Computed values

With DFT-PBEsol, we obtain for the K2SCl6(110) surface (C2/m) (11.1 Å thin film) a specific surface energy of 0.1 J/m^2.
With DFT-HSE06, we obtain for the Ca2Pd2Ag(100) surface (Immm) (4.5 Å thin film) (remark: doubtful: it includes the strain energy of another functional's geometry) a specific surface energy of 0.9 J/m^2.
With MACE-MPA-0 (machine-learned potential), we obtain for the Sr3MnN3(0001) surface (P6_3/m) (13.0 Å thin film) a specific surface energy of 0.5 J/m^2.
Calculations on the TaW5(100) surface (C2/m) (19.0 Å thin film) with BEEF-vdW (remark: doubtful: it includes the strain energy of another functional's geometry) yield a specific surface energy of 4.2 J/m^2.